DFT results

Q: What does PBEsol give for HgCdZn2O4 (No. 156) (remark: doubtful: it includes the strain energy of another functional's geometry)?
A: The enthalpy of formation is -0.98 eV per atom.

Q: What does PBE give for Hf2ZrTiO8 (No. 160) (remark: doubtful: it includes the strain energy of another functional's geometry)?
A: The enthalpy of formation is -3.23 eV per atom.

Q: What does optB88-vdW give for Ga3B3N4As2 (P3m1) (remark: doubtful: it includes the strain energy of another functional's geometry)?
A: The enthalpy of formation is 0.11 eV per atom.

Task: estimate the MACE-MPA-0 (machine-learned potential) result for Li5MoNAs2 (P4/mmm).
Answer: enthalpy of formation -0.46 eV per atom

Task: estimate the PET-OMat-S (machine-learned potential) result for ordered Cd0.75Zn0.25Se (No. 166).
Answer: enthalpy of formation -0.45 eV per atom

Task: estimate the PBEsol result for TaNbMo4P6 (Cm).
Answer: enthalpy of formation -0.85 eV per atom

Q: What does PBEsol+D3(BJ) give for spinel Lu2CdS4?
A: The enthalpy of formation is -1.82 eV per atom.

Task: estimate the PBEsol result for In3P2As (Pmn21).
Answer: enthalpy of formation -0.19 eV per atom

Q: What does LDA give for BaSrZr2O6 (No. 65) (remark: doubtful: it includes the strain energy of another functional's geometry)?
A: The enthalpy of formation is -3.65 eV per atom.

Task: estimate the r2SCAN+rVV10 result for rhombohedral double perovskite Ba2BiTaO6.
Answer: enthalpy of formation -2.84 eV per atom

Q: What does PBE+U give for La4AgFeO8 (No. 65)?
A: The enthalpy of formation is -2.87 eV per atom.

Q: What does PBE+D2 give for BCT-zinc oxide (remark: doubtful: it includes the strain energy of another functional's geometry)?
A: The enthalpy of formation is -1.45 eV per atom.
Experiment gives ZnO (P63mc) a formation enthalpy of -348.28 kJ/mol, or -1.8048 eV/atom (298.15 K).

Task: estimate the WC result for ordered InP0.4As0.6 (No. 44).
Answer: enthalpy of formation -0.21 eV per atom

Task: estimate the LDA result for Mg2Cd4S3Te3 (No. 156) (remark: doubtful: it includes the strain energy of another functional's geometry).
Answer: enthalpy of formation -0.69 eV per atom

Q: What does LAK give for Mn2NF (No. 166) (remark: not the ground state; doubtful: it includes the strain energy of another functional's geometry)?
A: The enthalpy of formation is -0.71 eV per atom.

Q: What does PBE give for silicon sesquioxide (No. 63) (remark: doubtful: it includes the strain energy of another functional's geometry)?
A: The enthalpy of formation is -1.82 eV per atom.

Q: What does vdW-DF-cx give for InGaPSb (No. 8)?
A: The enthalpy of formation is -0.09 eV per atom.

Task: estimate the rSCAN result for ReAg2Cl6 (R-3) (remark: not the ground state; doubtful: it includes the strain energy of another functional's geometry).
Answer: enthalpy of formation -0.75 eV per atom

Q: What does LDA give for ordered Si0.5Ge0.5 (No. 8)?
A: The enthalpy of formation is 0.01 eV per atom.

Q: What does LDA give for sodium hexafluorophosphate (No. 148)?
A: The enthalpy of formation is -3.12 eV per atom.

Q: What does LDA give for Sc6InN7 (No. 166) (remark: doubtful: it includes the strain energy of another functional's geometry)?
A: The enthalpy of formation is -2.03 eV per atom.

Task: estimate the PBEsol result for ZnNi2O4 (No. 74).
Answer: enthalpy of formation -1.05 eV per atom

Q: What does PBE give for ZrTaSi2 (Pmmm)?
A: The enthalpy of formation is -0.36 eV per atom.

Task: estimate the revPBE result for Ru2SnSeS2 (No. 7) (remark: doubtful: it includes the strain energy of another functional's geometry).
Answer: enthalpy of formation -0.27 eV per atom